Computed values

formula & symmetry & case & functional & remark & result & measured \\
\hline
hydroxylated monoclinic HfO2(001), with 7.6 bridging OH per nm², then modified (OH replaced by Br: 3.8 per nm²) & - & recoil ejection of Br from the surface, 1.06 nm² slab at 0 K, Br launched along the outward normal from 0.87 Å below the top atom, 2 bonds to substrate Hf & r2SCAN molecular dynamics & not checked against measurements; the fragment may still share charge with the slab where its flight was stopped; from the kinematics of one elastic head-on hit from behind, so not a sputtering threshold & binary-collision lower limit on the He ion energy needed for the threshold recoil 33.8 eV; binary-collision lower limit on the Ne ion energy needed for the threshold recoil 9.53 eV; binary-collision lower limit on the Ar ion energy needed for the threshold recoil 6.91 eV; binary-collision lower limit on the Kr ion energy needed for the threshold recoil 6.14 eV; binary-collision lower limit on the Xe ion energy needed for the threshold recoil 6.52 eV; knock-on threshold (incident electron energy) 189 keV & - \\
α-cristobalite SiO2(101) with 4.9 single silanols per nm² & - & band of the C-C stretch of CH2 bonded to two C (mixed with the bend of CH bonded to two C and Ir; rock of CH2 bonded to two C; the 3rd highest in wavenumber of 4 such; one mode per cell) at the reacting site after the step O-H* + Ir(EtCp)(cod) → O-Ir(cod)* + EtCpH (cod = 1,5-cyclooctadiene), 1.6 nm² cell & PBEsol & not checked against measurements; another conformer than in r2SCAN+rVV10; the product may have lower forms; rough, from few k-points & total in-plane IR intensity per cell (both components added) 7.1 km/mol & - \\
zinc-blende SiC & - & silicon vacancies, defect charge of +2 & r2SCAN + T-matrix & not checked against measurements; the defect's scattering is probably a little low; a charged defect's resonance can depend on the cell's size; the change in the bonds probably reaches beyond the atoms calculated; rough, as its electronic state depends on the k-points; a lower structure may have been missed; this charge state may not be the stable one & first (lowest) phonon-scattering resonance frequency, from phase shifts, whether sharp or broad 12 THz & - \\
sapphire (Al2O3) & - & point defect Ni(i), charge +2, spin 1, about S6 symmetry, nucleus: O with 4 Al at 1.90 to 2.08 Å and 1 Ni at 1.97 Å, 1.97 Å from the atom with the most spin, mean of 6 alike & r2SCAN on HSE06 geometries & in a test radical the isotropic part was over 25% off the all-electron value & isotropic hyperfine parameter a for ¹⁷O -22.5 MHz; anisotropic part b of the ¹⁷O hyperfine interaction (A∥ = a_iso + 2b) -7.46 MHz & - \\
hexagonal Ti & P63/mmc, no. 194 & potassium impurity atoms dissolved & optB86b-vdW on r2SCAN geometries & the same calculation in r2SCAN missed its lab check on differences between solutes; this route is in doubt & equilibrium vacancy-mechanism diffusion activation energy Q, measured from its lowest-energy site 2.33 eV & - \\
HfZrO4 & Pc, no. 7 & C(O)–C(O) complex, polar orthorhombic phase, Hf and Zr in alternate (001) planes, charge +1, spin 1/2, on the O site with 2 Hf and 2 Zr at a mean 2.19 Å and the O site with 2 Hf and 2 Zr at a mean 2.19 Å, about C1 symmetry, nucleus: O with 2 Hf at 2.11 to 2.24 Å and 2 Zr at 2.12 to 2.37 Å, 3.5 Å from the atom with the most spin & r2SCAN on HSE06 geometries & this charge is never the stable one; in a test radical the isotropic part was over 25% off the all-electron value & isotropic hyperfine parameter a for ¹⁷O -13.5 MHz; anisotropic part b of the ¹⁷O hyperfine interaction (A∥ = a_iso + 2b) -3.63 MHz & - \\
polar o-phase (Pca21) ZrO2 (001) film with 8 layers of metal ions and vacuum on both sides & - & polar direction c, 27 Å² surface cell with 1 F⁻ attached to the positive face and 1 O exchanged for F on the negative face & PBEsol on r2SCAN+rVV10 geometries & not checked against measurements; rough, as the bare film leaves this phase & energy change relative to the clean slab per surface charge pair added, with HF uptake and H2O release (negative if favourable) -1.166 eV & - \\
P substituting for Si at the Σ3 (112)[1-10] symmetric tilt grain boundary in fluorite CoSi2 & - & 0.96 solute atoms per nm² & r2SCAN & not checked against measurements; the solute's site lies off the boundary plane & minimum E_seg with respect to an equivalent bulk CoSi2 site (negative if bound) -0.02 eV & - \\
CdTe & - & point defect Cu(Cd), μ_tot(q = 0) = 1 μB, μ_tot(q = -1) = 0 μB & DD-r2SCAN & - & (0/-) acceptor level above the valence band 0.40 eV; (0/-) acceptor level below the conduction band 1.40 eV & CdTe (F-43m): defect level above the valence band = 0.15 eV (for Cu, acceptor, photoluminescence) \\
gaseous Mn(CF3)(CO)4 & - & name: tetracarbonyl(trifluoromethyl)manganese & binary-encounter-Bethe (BEB) theory on G0W0 levels//ωB97X-D3(BJ) & not checked against measurements & total electron-impact ionization cross section Q_ion(70 eV) 19.6 Å²; total electron-impact ionization cross section Q_ion(100 eV) 20.6 Å²; total electron-impact ionization cross section Q_ion(200 eV) 18.4 Å²; total electron-impact ionization cross section Q_ion(500 eV) 11.9 Å²; total electron-impact ionization cross section Q_ion(1000 eV) 7.54 Å² & - \\
β-Si3N4(0001) with 6.0 NH2 and 6.0 NH per nm² & - & band of the symmetric N-H stretch of hydrogen-bonded NH2 bonded to Si (one mode per cell) at the reacting site after the step N-H* + Hf(MeCp)2Me(OMe) → N-Hf(MeCp)2(OMe)* + CH4, 1.5 nm² cell & rev-vdW-DF2 & not checked against measurements; the product may have lower forms & infrared intensity per cell for polarization perpendicular to the surface 0.2 km/mol & - \\
CH3N* → CH2N* + H* on the Al-terminated D0₂₃ ZrAl3(110) surface & - & - & harmonic transition-state theory on r2SCAN+rVV10//rev-vdW-DF2 & the same calculation in rev-vdW-DF2 missed its lab check on barriers & log₁₀ of the forward rate constant kf (s⁻¹) at 200 °C 2.4; log₁₀ of the forward rate constant kf (s⁻¹) at 300 °C 4.2; log₁₀ of the forward rate constant kf (s⁻¹) at 400 °C 5.5; log10 of the site-normalized backward rate constant in s⁻¹ at unit coverages, 300 °C 5.5 & - \\